With rev-vdW-DF2, we obtain for CH3CH2OH adsorbed on Mo(110) precovered with 1.1 PhMe per nm² (1.75 nm² surface supercell) (remark: this method missed its lab check on clean surfaces) an adsorption energy (negative if bound) of -0.83 eV.
Calculations on adsorbed (CH3)3In on a bare GaP(110) surface (adsorbed as the whole molecule, 0.80 per square nanometre) with HSE06-D3//r2SCAN+rVV10 (remark: the same calculation in r2SCAN+rVV10 missed its lab check; partly dissociated, with a bond stretched by over 18%; at best metastable, as a reacted form is lower in r2SCAN+rVV10) yield an adsorption energy (negative if bound) of -1.77 eV.
Calculations on IrF6* on C2H5-precovered Ir(111), 4.8 C2H5 nm⁻² (1.03 nm² surface supercell) with RPBE//rev-vdW-DF2 (remark: the same calculation in rev-vdW-DF2 missed its lab check on clean surfaces) yield an adsorption energy (negative if bound) of -0.10 eV and a change in adsorption energy from the clean surface (positive if weaker) of 1.12 eV.
Calculations on PtI2 adsorbed on Pt(111) with RPBE//rev-vdW-DF2 (remark: the same calculation in rev-vdW-DF2 missed its lab check) yield an adsorption energy (negative if bound) of -2.71 eV and a formation energy (against Pt(s), HI(g) and H2(g)) of -1.59 eV.
Calculations on Si2H6 on Si-terminated Mo3Si(110) with 3.7 preadsorbed PF3 per nm² (1.35 nm² surface supercell) with RPBE//rev-vdW-DF2 (remark: the same calculation in rev-vdW-DF2 missed its lab check on clean surfaces; the layer rearranges into a higher form than its reference, and a lower one may exist) yield an adsorption energy (negative if bound) of 0.28 eV.
With rev-vdW-DF2//r2SCAN+rVV10, we obtain for GaMe3 adsorbed on GaN(10-10), with one F on each top Ga and one H on each top N (adsorbed as the whole molecule, 1.01 per square nanometre) (remark: not checked against measurements; at best metastable, as a reacted form is lower in r2SCAN+rVV10) an adsorption energy (negative if bound) of -0.64 eV.
With optB88-vdW//rev-vdW-DF2, we obtain for N2H4 adsorbed on a (111) rhodium surface already carrying 1.9 ethylcyclopentadienyl ligands per square nanometer (1.57 nm² surface supercell) (remark: the same calculation in rev-vdW-DF2 missed its lab check on clean surfaces) an adsorption energy (negative if bound) of -1.15 eV.
With r2SCAN+rVV10//rev-vdW-DF2, we obtain for RuF5* on CO-precovered Ru(0001), 7.9 CO nm⁻² (1.02 nm² surface supercell) (remark: the same calculation in rev-vdW-DF2 missed its lab check on clean surfaces) an adsorption energy (negative if bound) of -3.97 eV and a change in adsorption energy from the clean surface (positive if weaker) of 0.95 eV.
With rev-vdW-DF2, we obtain for Ni(tmeda)Cl2 adsorbed on Al/Ni-terminated NiAl(110) precovered with 3.0 CH3CH(CH2)CH3 per nm² (1.64 nm² cell, tmeda: tetramethylethylenediamine) (remark: this method missed its lab check on clean surfaces) an adsorption energy (negative if bound) of -1.24 eV and a change in adsorption energy from the clean surface (positive if weaker) of 0.37 eV.
With optB88-vdW//rev-vdW-DF2, we obtain for AlH(CH3)2 adsorbed on Al-terminated θ-CuAl2(001) precovered with 1.1 iPr-amd per nm² (1.83 nm² cell, iPr-amd: N,N'-diisopropylacetamidinate) (remark: the same calculation in rev-vdW-DF2 missed its lab check on clean surfaces) an adsorption energy (negative if bound) of -1.65 eV.
Calculations on Hf(NEtMe)4 adsorbed on hydroxylated monoclinic HfO2(-111), with 2.3 terminal OH, 2.3 bridging OH and 2.3 H2O per nm² (coverage 0.76 per nm², intact) with rev-vdW-DF2//r2SCAN+rVV10 (remark: not checked against measurements; at best metastable, as a reacted form is lower in r2SCAN+rVV10; a bond of the surface opens) yield an adsorption energy (negative if bound) of -0.88 eV.
Calculations on Mo(C6H6)2 adsorbed on bare θ-TaN(0001), ending in Ta (coverage 1.12 per nm², intact) with rev-vdW-DF2 (remark: the same calculation in r2SCAN+rVV10 missed its lab check; partly dissociated, with a bond stretched by over 18%; the surface is metastable, as it has a lower form) yield an adsorption energy (negative if bound) of -5.05 eV.
Calculations on NH2 adsorbed on α-cristobalite SiO2(101) with 4.9 NH2 per nm² (adsorbed as the whole molecule, 0.61 per square nanometre) with HSE06-D3//r2SCAN+rVV10 (remark: not checked against measurements; the surface is metastable, as it has a lower form) yield an adsorption energy (negative if bound) of -0.41 eV.
With r2SCAN+rVV10, we obtain for C2H6 precursor or reactant on an unpassivated β-Si3N4(0001) surface (adsorbed as the whole molecule, 0.67 per square nanometre) (remark: not checked against measurements; the surface is metastable, as it has a lower form; at best metastable, as a reacted form is lower in r2SCAN+rVV10) an adsorption energy (negative if bound) of -0.57 eV.